Calculated properties

Task: estimate the PW6B95-D3(BJ)//ωB97X-D3(BJ) result for the gas-phase oxidative addition CuCp + CH3OH → CuH(CH3O)Cp (remark: the same calculation in ωB97M-V missed its lab check on transition metals' reaction enthalpies; a species has a lower, rearranged form).
Answer: reaction enthalpy at 298 K 69.9 kJ/mol

Task: estimate the PW6B95-D3(BJ)//ωB97X-D3(BJ) result for the homogeneous gas reaction in which Si(OCH3)4 and AlCl3 swap ligands to yield SiCl(OCH3)3 and Al(CH3O)Cl2 (remark: not checked against measurements).
Answer: reaction enthalpy at 298 K 23.9 kJ/mol